Calculated properties

- hydroxylated α-cristobalite SiO2(101) with 4.9 single silanols per nm², reaction O-HfCl3* + OH → O-HfCl2(OH)* + Cl (ligand's substitution by a radical; following O-H* + HfCl4 → O-HfCl3* + HCl; the grafted Hf is bonded to one O and one OH of the surface), lateral cell area of 1.63 nm²: r²SCAN+rVV10 zero-point energy correction to the reaction energy from the separated reactants to the separated products 0.10 eV
- the reaction SiCl3CH3* → SiCl2CH3* + Cl* on Si-terminated MnP-type RhSi(011) (axes b < a < c): RPBE//rev-vdW-DF2 (remark: the reactant is unbound in this method, so this means little) energy barrier for the surface reaction from the adsorbed initial state 1.22 eV
- isolated slab with 8 metal-atom layers built from bulk P42/nmc HfO2 in the (100) orientation, top and bottom surfaces each with 1 NH3 added per 37 Å², Miller indices of the 3.6 × 3.6 × 5.2 Å cell: r²SCAN+rVV10 (remark: not checked against measurements; it may have no barrier to the lower form; rough, as the bare film leaves this phase; only metastable) E_ads per NH3 on the clean slab (negative if exothermic) -0.960 eV
- product complex of the gas-phase protolysis Ta((CH3)3CN)(N(CH3)2)3 + HCl → Ta((CH3)3CN)(N(CH3)2)2Cl + HN(CH3)2, singlet spin state: PW6B95-D3(BJ)//ωB97X-D3(BJ) (remark: not checked against measurements) relative enthalpy at 298 K (vs. separated reactants) -153.6 kJ/mol
- Al1 N2 Ti1 (I41/amd), tin diffusion via vacancies, atomically ordered alloy, impurity substituting for nitrogen and paired with a vacant nitrogen site: PBEsol on r²SCAN geometries (remark: not checked against measurements; activation energies built on it missed their lab check) activation energy for migration in the [010] direction 3.48 eV, upper bound on the migration barrier for three-dimensional diffusion 3.52 eV, highest saddle-point energy for solute jumps, relative to the most stable solute–vacancy pair 2.03 eV
- gaseous PdI⁺, triplet, cation of: palladium monoiodide: ωB97M-V//ωB97X-D3(BJ) (remark: the singlet is spin-contaminated, so the true gap is probably about twice this; a ground state's spin is unsure) E(singlet) − E(triplet) 0.07 eV
- single adsorbed Mo atom on Mo(110) surface-alloyed with Ag to 25% of the top layer: transition-state theory on r²SCAN+rVV10 (remark: not checked against measurements; the added element's arrangement is assumed; the prefactor is assumed, and may be tenfold off) surface exchange rate per path for the adatom at 25 °C 8.3e-13 s⁻¹, surface exchange rate per path for the adatom at 100 °C 8.6e-08 s⁻¹, surface exchange rate per path for the adatom at 250 °C 0.045 s⁻¹, surface exchange rate per path for the adatom at 400 °C 67 s⁻¹
- Ru (P63/mmc), interstitial nitrogen, p(NH3) = p(H2) = 1 bar, assuming no compound formation: PBEsol on rescaled r²SCAN geometries (remark: the same calculation in r2SCAN missed its lab check on heats of solution) base-10 logarithm of the solid solubility of nitrogen at 100 °C in atoms per matrix atom -32.4, base-10 logarithm of the solid solubility of nitrogen at 400 °C in atoms per matrix atom -17.4, base-10 logarithm of the solid solubility of nitrogen at 800 °C in atoms per matrix atom -10.2
- V_O in a-Ga-Zn-O (Ga:Zn = 1:2), mean of the values at the individual sites: HISS (remark: a learned potential made the glass; leaves out levels buried in the valence band, so may be too shallow) filled Kohn-Sham defect level relative to the conduction band minimum, charge 0 -2.43 eV
- gaseous Hf(CH2tBu)Cl3: PBE0-D3(BJ) dipole moment μ 1.81 D, highest occupied molecular orbital eigenvalue, ε_HOMO -7.88 eV, calculated ε_LUMO − ε_HOMO 6.20 eV, ZPE 397.0 kJ/mol, molar entropy under standard conditions of pressure, 298 K 499 J/(mol K), harmonic wavenumber of the strongest infrared band 3119 cm⁻¹
- freestanding (010)-oriented monoclinic Hf0.5Zr0.5O2 (P21/c) thin film with a thickness of 6 cation layers, Hf and Zr occupying alternate planes, 2×1 surface unit cell, adsorbate-free: one-shot HSE06 on r²SCAN+rVV10 orbitals and geometries (remark: not checked against measurements; the k-mesh can miss a band edge) mean electron affinity χ of the two faces, referenced to the bulk conduction band minimum 3.45 eV
- short-circuited capacitor of tetragonal P4mm BaTiO3(001) with Rh-terminated RhAl(001) electrodes, 16 cation planes thick, ending in TiO2 below and BaO above, CsCl-type RhAl strained to fit the film, abrupt single-domain model, polarized toward the top interface, planes counted from the interface that the polarization points away from: r²SCAN+rVV10 (remark: not checked against measurements; the electrode is strained by up to 5.7%) local density of states at the Fermi energy in cation plane 7 3.5e-05 per eV per cation, local density of states at the Fermi energy in cation plane 8 4.2e-07 per eV per cation, local density of states at the Fermi energy in cation plane 9 6.8e-06 per eV per cation, local density of states at the Fermi energy in cation plane 10 1.5e-07 per eV per cation, local density of states at the Fermi energy in cation plane 11 6.7e-05 per eV per cation, local density of states at the Fermi energy in cation plane 12 4.7e-06 per eV per cation
- Rh (Fm-3m), Cu on Rh's site at the 1/2⟨110⟩ edge dislocation, Burgers vector 1/2⟨110⟩, line along ⟨112⟩, glide plane (111), one defect per 9.3 Å of line: PBEsol Cu nearest-neighbour distance at the dislocation core 2.5 Å, Loewdin partial charge of the copper atom at the dislocation core 0.55 e, distance r from the core center, most stable site 3.8 Å, excess Voronoi volume of the lowest-energy site, evaluated in the undecorated dislocation core -2.2 %
- amorphous InGaZnO4 with 6.9 OH groups/nm², O atom (bonded to C) of intact adsorbed CO, θ = 0.86 nm⁻²: r²SCAN ΔSCF on r²SCAN+rVV10 geometries (remark: not checked against measurements; one small patch, and a learned potential made the glass; the surface is metastable, as it has a lower form; at best metastable, as a reacted form is lower; a bond of the surface opens) O 1s core-electron binding energy shift (ΔCEBE) relative to O bound to C in an isolated CO molecule -6.36 eV, O 1s CLS in the initial-state approximation, relative to O bonded to C in isolated CO molecules -2.98 eV, screening contribution to the O 1s binding energy shift with respect to O bound to C in gaseous CO -3.38 eV
- 4H-SiC(0001), with one OH on each top Si atom: r²SCAN ΔSCF on r²SCAN+rVV10 geometries (remark: an idealized termination) interior Si 2p3/2 BE (depth ≈ 6 Å, vs. E_vac, one-point calibration to experiment) 105.33 eV, interior C 1s BE (depth ≈ 6 Å, vs. E_vac, one-point calibration to experiment) 287.65 eV
- SiO2/Si(001), Si dangling bond (backed by three Si, a model of the Pb1 centre) near the interface, 0.6 Å into the Si from interface 2, total charge 0, reaction: Si-H + HCl → Si-Cl + H2: HISS (remark: one path at one site in one model; not checked against measurements) forward activation energy 1.23 eV, reverse activation energy 1.83 eV, energy change of the reaction (products minus reactants) -0.60 eV
- pristine Co(0001), As atom (bonded to 3 Co of the surface) of reacted AsH3 (split into As (on Co) and 3 × H (on Co)), θ = 1.19 nm⁻²: RPBE ΔSCF on r²SCAN+rVV10 geometries (remark: not checked against measurements; other products may be lower) As 3d5/2 binding energy shift relative to As bonded to 3 H in gas-phase AsH3, with the work function of the adsorbate-free surface added -3.89 eV
- diamond(111), with one H on each top C atom, reaction C-H* + HfCl4 → C-HfCl3* + HCl (ligand exchange on a hydrogen-ended surface), lateral cell area of 0.88 nm²: r²SCAN+rVV10 R(H-Cl) in the transition-state geometry, new bond 1.36 Å, R(Hf-C) in the transition-state geometry, new bond 2.56 Å, TS bond length of the C–H bond that is cleaved 2.19 Å, TS bond length of the Hf–Cl bond that is cleaved 2.76 Å, lower bound on the size of the imaginary frequency along the reaction coordinate at the TS 147 cm⁻¹
- acid attack by aqueous H3O⁺ on the silicon nitride model cluster Si(NH2)2F-NHSiH3 with hydrolysis of its Si–N bond, no further explicit waters, etchant at 1 mol/L, associative path: r²SCAN-D4/SMD//B3LYP-D4 (remark: this method missed its lab check; with so few waters the separated reactants lie too high, so the etchant seems too reactive) product-complex free energy at 25 °C, referenced to the free reactants -97.2 kJ/mol
- SiCl2I2(ads) → SiClI2(ads) + Cl(ads) on Si-terminated IrSi(011) (axes b < a < c): optB88-vdW//rev-vdW-DF2 (remark: not checked against measurements) reaction energy E_rxn, non-interacting separate adsorbates -1.72 eV
- Pd (Fm-3m), slip by 1/6[11-2] on the (111) plane, in-plane biaxial strain of +2% (positive = tensile): LDA on r²SCAN geometries (remark: not checked against measurements) unstable stacking fault energy γ_usf with relaxation only normal to the slip plane 311 mJ/m², generalised stacking fault energy at complete slip, with relaxation restricted to the normal direction 200 mJ/m²
- the reaction CH3C(C)CH* → CH3CC* + CH* on W(110): harmonic transition-state theory on r²SCAN+rVV10//rev-vdW-DF2 (remark: the same calculation in rev-vdW-DF2 missed its lab check on barriers) base-10 logarithm of the forward reaction rate constant in s⁻¹ at 200 °C 8.7, base-10 logarithm of the forward reaction rate constant in s⁻¹ at 300 °C 9.4, base-10 logarithm of the forward reaction rate constant in s⁻¹ at 400 °C 9.9, 300 °C reverse rate constant per site at unit coverages, log10(k/s⁻¹) -3.5
- an isolated pair of neutral H atoms, lowest electronic state found, the interaction energy over the bare nuclei's repulsion: scalar-relativistic r²SCAN (remark: not checked against measurements) Coulomb screening factor for atoms 0.25 Å apart 0.268, Coulomb screening factor for atoms 0.3 Å apart 0.171, Coulomb screening factor for atoms 0.35 Å apart 0.0876, Coulomb screening factor for atoms 0.4 Å apart 0.0163, Coulomb screening factor for atoms 0.45 Å apart -0.0442, Coulomb screening factor for atoms 0.5 Å apart -0.0953
- gas-phase EI fragmentation SnCl3(NH2) + e⁻ → [SnCl2(NH2)]⁺ + Cl + 2e⁻: PBE0-D3(BJ)//ωB97X-D3(BJ) (remark: not checked against measurements) thermodynamic threshold energy at 0 K 11.56 eV